SevenNet-l3i5 (machine-learned potential) gives cubic Rb2SiF6 (space group Fm-3m) a formation energy per atom of -3.19 eV atom⁻¹. In the lab, it shows a formation enthalpy of -2838 kJ/mol, or -3.268 eV/atom (single crystal, 298 K). DFT (PBE) gives Sc5InN6 (space group Cmmm) a formation energy per atom of -1.51 eV atom⁻¹. DFT (PBEsol) gives hexagonal TiO2 (titanium oxide) (space group P6222) a formation energy per atom of -2.98 eV atom⁻¹. In experiments on TiO2 (phase not stated), the formation enthalpy is -944.7 kJ/mol, or -3.264 eV/atom (298 K). PET-MAD-S 1.6 (machine-learned potential) predicts that orthorhombic IrSbS (space group Pmn21) has a formation energy per atom of -0.57 eV atom⁻¹. DFT (PBE) predicts that MgCdSn2O6 (space group Pmc21) has a formation energy per atom of -1.70 eV atom⁻¹. DFT-LDA predicts that tetragonal RuPd2NiGe2 (ruthenium palladium nickel germanide) (space group P-4m2) (remark: doubtful: it includes the strain energy of another functional's geometry) has a formation energy per atom of -0.32 eV atom⁻¹. DFT (PBEsol) gives wurtzite CuCl a formation energy per atom of -0.42 eV atom⁻¹. Measurements on CuCl (F-43m) find a formation enthalpy of -137.2 kJ/mol. PET-OMat-S (machine-learned potential) predicts that an isolated sheet of ordered W0.5Mo0.5S2 has a formation energy per atom of -0.68 eV atom⁻¹. PET-MAD-S 1.6+D3(BJ) (machine-learned potential) predicts that monoclinic ordered In0.5Ga0.5N (space group Cm) has a formation energy per atom of -0.42 eV atom⁻¹. DFT (r2SCAN) predicts that B1 TaC (remark: doubtful: it includes the strain energy of another functional's geometry) has a formation energy per atom of -0.71 eV atom⁻¹. When TaC (Fm-3m) is measured, the formation enthalpy is -142.7 kJ/mol (cubic, 298 K). DFT (PBE) predicts that La2YLuO6 (space group P3m1) has a formation energy per atom of -3.46 eV atom⁻¹. MACE-MPA-0 (machine-learned potential) predicts that rhombohedral HfNbCN (space group R3m) has a formation energy per atom of -1.15 eV atom⁻¹.